[DFT (r2SCAN)] non-crystalline In-Zn oxide of metal composition In:Zn = 5:1, 60 In atoms, quenched sample no. 4, free of defects (remark: not checked against measurements; a learned potential made the glass): one-sigma scatter of initial-state 1s BE shifts among In atoms = 0.28 eV, most negative In 1s core-level binding-energy shift from the average (initial-state approximation) = -0.55 eV, ΔBE_max(In 1s) (initial-state approximation, referenced to the site average) = 0.64 eV